Computed values

With r²SCAN, we obtain for Sc3ZrS4 in P2/c a Sc 3d electron count per atom (filled states) of 2.0, a band center ε_3d − EF of occupied Sc states of -3.74 eV, a Zr 4d electron count per atom (filled states) of 3.3, a band center ε_4d − EF of occupied Zr states of -3.51 eV, a S 3p electron count per atom (filled states) of 4.7 and a band center ε_3p − EF of occupied S states of -5.81 eV.

With r²SCAN, we obtain for Ag3Sn in Pm-3m a Re εr at 633 nm wavelength of -14 and an absorptive part ε2 of the complex permittivity for 633 nm light of 7.3.